DFT results

PBEsol+U, of the electrons alone, at long wavelengths run on Nb3Cr2ScO12 (P2/c, No. 13) finished: n = 2.504, birefringence = 0.123
HSE06, on the structure from r2SCAN+U, of the electrons alone, at long wavelengths run on FeNbO4 (iron(III) niobate) (Pbcn, No. 60) finished: n = 2.347, birefringence = 0.120
r2SCAN, of the electrons alone, at long wavelengths run on Sn3Ca2O8 (R-3m, No. 166) finished: n = 1.851, birefringence = 0.122
r2SCAN, of the electrons alone, at long wavelengths run on Nb3Al6Ga5ZnO24 (Cm, No. 8) finished: n = 2.097, birefringence = 0.581
PBEsol+U, of the electrons alone, at long wavelengths run on TiCrSbO6 (P2/c, No. 13) finished: n = 2.585, birefringence = 0.255
HSE06, on the structure from r2SCAN, of the electrons alone, at long wavelengths run on TiZnCuO4 (Imma, No. 74) finished: n = 2.160, birefringence = 0.175
PBEsol+U, on the structure from r2SCAN+U, of the electrons alone, at long wavelengths run on FeRh3O6 (R3) finished: n = 4.186, birefringence = 0.127
r2SCAN, of the electrons alone, at long wavelengths run on YBa2Sb3Te8 (P21/m, No. 11) finished: n = 3.747, birefringence = 0.403